Simulation summary

Crystal; Method; Remark; Energy of the segregated solute minus that at its most stable site in bulk Al [eV]
diffusion of Ni within the plane of the Σ3 (112)/[1-10] symmetric tilt GB of FCC Al; RPBE; the same calculation in r2SCAN missed its lab check; -0.54